Computed values

- aqueous-phase [InCl₄(H₂O)₂]−, geometry: octahedral, multiplicity: 1: B3LYP-D4/C-PCM with 12 explicit outer waters mean bond length from In to Cl 2.538 Å, mean bond length from In to water 2.259 Å, number of hydrogen bonds donated to the outer waters 4, number of hydrogen bonds accepted from the outer waters 8